First-principles data

CuPt-ordered GaAlAs2 [R3m], Zn substituting for Ga, 1 in 7
functional: PET-OMAD-S (machine-learned potential)
substitution energy: 0.59 eV

BaSr3Zr4O12 [Im-3m]
functional: rigid-ion Morse (force field)
V/N: 14.5 Å^3/atom